Calculated properties

Q: What does PBEsol give for C15 ZrV<sub>2</sub> in #227?
A: The energy of formation is 0.04 eV per atom.

Q: What does vdW-DF-cx give for coloradoite (HgTe)?
A: The energy of formation is -0.07 eV per atom.
Experimentally, it has a formation enthalpy of -33.9 kJ/mol (298 K).

Q: What does optB88-vdW give for orthorhombic perovskite NaOsO<sub>3</sub>?
A: The energy of formation is -1.50 eV per atom.

Task: estimate the PET-OMATPES (a learned potential that was trained on r2SCAN), at its own relaxed structure and not DFT's result for CaC2-type LuC<sub>2</sub> in #139.
Answer: energy of formation -0.35 eV per atom
As measured, it has a formation enthalpy of -117 kJ/mol, or -0.404 eV/atom (298 K).

Task: estimate the r2SCANh result for olivine-type LiMgPO<sub>4</sub>.
Answer: energy of formation -2.80 eV per atom

Q: What does PBE give for α-KHF<sub>2</sub>?
A: The energy of formation is -2.28 eV per atom.
Measurements on it find a formation enthalpy of -920 kJ/mol, or -2.38 eV/atom (298 K).

Q: What does HSE06 give for Co<sub>3</sub>Al<sub>2</sub>Si<sub>3</sub>O<sub>12</sub> in #230?
A: The energy of formation is -2.54 eV per atom.

Task: estimate the PBEsol result for Rb(H<sub>2</sub>SeO<sub>3</sub>)(HSeO<sub>3</sub>) in #19.
Answer: energy of formation -1.12 eV per atom

Q: What does LAK give for P<sub>2</sub>Se<sub>5</sub> in #14?
A: The energy of formation is -0.03 eV per atom.

Task: estimate the HSE06+D3 result for spinel CdCr<sub>2</sub>O<sub>4</sub> in #227.
Answer: energy of formation -2.06 eV per atom

Task: estimate the PET-OMATPES (a learned potential that was trained on r2SCAN), at its own relaxed structure and not DFT's result for L21 Rh<sub>2</sub>CuSn.
Answer: energy of formation -0.36 eV per atom

Task: estimate the rVV10 result for cubic Laves phase PrPt<sub>2</sub>.
Answer: energy of formation -1.01 eV per atom